Simulation summary

abstraction SiCl(CH<sub>3</sub>)<sub>3</sub>(g) + Br(g) → SiCl(CH<sub>2</sub>)(CH<sub>3</sub>)<sub>2</sub>(g) + HBr(g) by ωB97X-D3(BJ) → activation entropy ΔS‡ at 298 K and 1 bar for the doublet pathway from isolated reactants -102.9 J/(mol K), ΔZPE‡ (doublet, relative to separated reactants) -16.0 kJ mol⁻¹
gas-phase abstraction Ru(cod)(CO)3 + O → Ru(cyclo[CH2CH2CHCHCH2CHCHCH])(CO)3 + OH, cod: 1,5-cyclooctadiene by ωB97X-D3(BJ) → entropy change from separated reactants to the triplet-path TS at 298 K and 1 bar -110.9 J/(mol K), zero-point component of ΔH‡ for the S = 1 pathway vs. separated reactants -15.5 kJ mol⁻¹
gas-phase ligand exchange Ti(N(CH3)2)3Cp + Al(CH3)3 → Ti(N(CH3)2)2(CH3)Cp + Al(N(CH3)2)(CH3)2 by ωB97X-D3(BJ) → entropy of activation at 298 K with respect to the free reactants (singlet channel, 1 bar standard state) -251.4 J/(mol K), zero-point vibrational energy contribution to the enthalpy of activation from separated reactants along the singlet path 16.2 kJ mol⁻¹
the gas-phase protolysis MoH2(EtCp)2 + HCl → MoH(EtCp)2Cl + H2 by ωB97X-D3(BJ) → entropy of activation at 298 K with respect to the free reactants (singlet channel, 1 bar standard state) -140.7 J/(mol K), zero-point vibrational energy contribution to the enthalpy of activation from separated reactants along the singlet path 3.2 kJ mol⁻¹